DFT results

Ti4BN2 in Cmcm, neutral titanium-site vacancy (next to 3 N), 42-atom supercell, referenced to the pure elements; HSE06 (remark: doubtful: it includes the strain energy of another functional's geometry); formation enthalpy: 4.43 eV
AlGeO3 in P-31m; LDA; atomic volume: 11.3 Å³ per atom
W2RuPt in I4/mmm, (100) surface, 7.8 Å film; rev-vdW-DF2 (remark: doubtful); density of states N(E) averaged over approximately EF ± 0.2 eV: 0.931 states/eV per atom
Ga2Al2P3As in Cmm2; HSE06; lattice constant a: 7.804 Å; length of lattice vector b: 7.803 Å; lattice constant c: 5.514 Å; D_calc: 3.573 g/cm^3; average nearest-neighbour interatomic distance: 2.381 Å; average distance from Al to its 4 nearest neighbors: 2.387 Å
CaAuZn2Ga in Fmm2; HSE06; elastic Debye temperature θD: 188.5 K
Ba2GaSnP in P-1, neutral hydrogen interstitial, 30-site supercell; r2SCAN; largest host-atom relaxation distance: 0.134 Å
Hf3ZrIr4Sn4 in Pm; MS-PBEl (remark: doubtful: it includes the strain energy of another functional's geometry); E_form: -0.59 eV per atom
InSe in P-1; HSE06+D3 (remark: doubtful: it relaxed to a cell whose proportions differ from the given one's by over 8%); atomic volume: 28.3 Å³ per atom
CsK2Cl3 in Immm; r2SCAN; atomic volume: 35.3 Å³ per atom
HfZr2N in Immm; LDA; atomic volume: 17.2 Å³ per atom
Ru6Ta3Mo3Ni4 in Fmm2; MACE-MPA-0 (machine-learned potential); transverse elastic wave velocity in the polycrystal: 2.611 km/s; elastic Debye temperature θD: 361.6 K
Sc2NO in C2/c, (001) surface, film thickness 6.7 Å; HSE06; density of states N(E) averaged over approximately EF ± 0.2 eV: 0.267 states/eV per atom